Simulation summary

PBEsol+DMFT gives vanadium at the manganese position in tetragonal Ti2MnFePt2Ga2 (P-4m2, #115) (1 out of 4) a largest lasting moment of a d shell in the paramagnet of 1.817 μB and a largest instantaneous moment of a d shell of 2.452 μB.
PBEsol+DMFT gives a neutral Au vacancy in MnRh4AuGa2 (P4/mmm) (32-atom cell) a largest lasting moment of a d shell in the paramagnet of 3.358 μB and a largest instantaneous moment of a d shell of 3.578 μB.
PBEsol+DMFT gives cubic RuNi7 (Fm-3m, #225) a largest lasting moment of a d shell in the paramagnet of 0.435 μB and a largest instantaneous moment of a d shell of 1.590 μB.
PBEsol+DMFT predicts that FeRh4PtGa2 (P4/mmm) has a largest lasting moment of a d shell in the paramagnet of 2.758 μB and a largest instantaneous moment of a d shell of 2.946 μB.
PBEsol+DMFT gives hafnium at the zirconium position in orthorhombic ZrPdSi (Pnma, #62) (1 out of 8) a largest lasting moment of a d shell in the paramagnet of 0.027 μB and a largest instantaneous moment of a d shell of 0.797 μB.
PBEsol+DMFT gives the orthorhombic Ru3Al2B2(1 0 0) surface (Cmmm, #65) (film 4.5 angstroms in thickness) a largest lasting moment of a d shell in the paramagnet of 0.323 μB, a largest instantaneous moment of a d shell of 1.532 μB and a mass enhancement of the quasiparticles of 1.183.
PBEsol+DMFT predicts that Sr4FeCo3N8 (Cm) has a largest lasting moment of a d shell in the paramagnet of 0.422 μB, a largest instantaneous moment of a d shell of 1.896 μB and a mass enhancement of the quasiparticles of 1.318.
PBEsol+DMFT predicts that tetragonal CrCo8 (I4/mmm, #139) has a largest lasting moment of a d shell in the paramagnet of 0.578 μB, a largest instantaneous moment of a d shell of 2.217 μB and a mass enhancement of the quasiparticles of 1.992.